zinc-blende HgSe (space group F4̄3m), +1% isotropic strain within the (110) plane
functional: PET-OMat-S (machine-learned potential)
E_strain: 1.338 meV/atom
average in-plane stress (σxx + σyy)/2 (tensile > 0): 0.677 GPa

rhodium palladium nickel germanide RhPdNi₂Ge₂ (space group P4mm)
functional: r²SCAN
formation energy from the elements: -0.44 eV atom⁻¹

barium hafnium rhodium phosphide BaHfRhP₂ (space group F222)
functional: SevenNet-l3i5 (machine-learned potential)
highest Gamma-point phonon wavenumber of the calculated cell: 328.8 cm-1

lead zirconium titanium oxide Pb₂ZrTiO₆ (space group Cm), -4.5% isotropic strain within the (010) plane
functional: PBEsol
lowest Γ-point phonon frequency excluding acoustic modes (imaginary reported as negative): 22.01 cm-1